DFT results

## ordered Mg0.25Cd0.25Zn0.5Te (space group No. 115)
MACE-MPA-0 (machine-learned potential) results
frequency of the lowest Γ-point optical mode (negative values denote imaginary frequencies): 35.13 cm-1

## Sn3PbO4, 2D slab, -0.8% uniaxial strain in its plane, at right angles to a shortest lattice vector
PET-MAD-S 1.6 (machine-learned potential) results
frequency of the lowest Γ-point optical mode (negative values denote imaginary frequencies): 62.44 cm-1

## WPt3 (space group I4/mmm), -2.25% biaxial strain in the (001) plane, other dimensions held
r²SCAN results
frequency of the lowest Γ-point optical mode (negative values denote imaginary frequencies): 122.1 cm-1

## W2O3S3 (space group No. 35)
PET-OMat-S+D3(BJ) (machine-learned potential) results
remark: doubtful: it relaxed to a cell whose proportions differ from the given one's by over 8%
frequency of the lowest Γ-point optical mode (negative values denote imaginary frequencies): -31.19 cm-1

## NbGe2 (space group No. 62)
MACE-MPA-0 (machine-learned potential) results
frequency of the lowest Γ-point optical mode (negative values denote imaginary frequencies): 93.21 cm-1

## AsScSeTe2 (space group R3m)
PET-OMAD-S+D3(BJ) (machine-learned potential) results
frequency of the lowest Γ-point optical mode (negative values denote imaginary frequencies): 53.73 cm-1

## ordered Mg0.5Zn0.5Br2 (space group No. 65)
PBE+D3 results
remark: doubtful
frequency of the lowest Γ-point optical mode (negative values denote imaginary frequencies): -27.29 cm-1

## WMoS4 (space group P-6m2), +1% biaxial strain in the (0001) plane
PBE+D3(BJ) results
frequency of the lowest Γ-point optical mode (negative values denote imaginary frequencies): 31.89 cm-1
average electronic part of the relative permittivity: 12.32
mean long-wavelength refractive index: 3.510

## ordered Mg0.5Cd0.5Cl2, 2D slab, +1% uniaxial strain in its plane, at right angles to a shortest lattice vector
PET-OMAD-S+D3(BJ) (machine-learned potential) results
frequency of the lowest Γ-point optical mode (negative values denote imaginary frequencies): 67.79 cm-1

## cubic CaTiO3
LDA results
frequency of the lowest Γ-point optical mode (negative values denote imaginary frequencies): -140.5 cm-1

## rutile SnO2
LAK results
frequency of the lowest Γ-point optical mode (negative values denote imaginary frequencies): 128.4 cm-1

## Sc2GeSiO7 (space group No. 8)
SevenNet-0 (machine-learned potential) results
frequency of the lowest Γ-point optical mode (negative values denote imaginary frequencies): 91.31 cm-1

## GeO (space group No. 129), at 1 GPa
LDA results
frequency of the lowest Γ-point optical mode (negative values denote imaginary frequencies): 133.3 cm-1

## tetragonal LaOF (space group P4/nmm)
PBE results
frequency of the lowest Γ-point optical mode (negative values denote imaginary frequencies): -59.83 cm-1
average electronic part of the relative permittivity: 3.610
mean long-wavelength refractive index: 1.900
double refraction (ne − no): -0.097

## GaBAsSb (space group No. 156)
PBEsol results
frequency of the lowest Γ-point optical mode (negative values denote imaginary frequencies): 28.41 cm-1

## InGaP2 (space group P3m1), -4.5% biaxial strain in the (0001) plane
r²SCAN results
frequency of the lowest Γ-point optical mode (negative values denote imaginary frequencies): 44.12 cm-1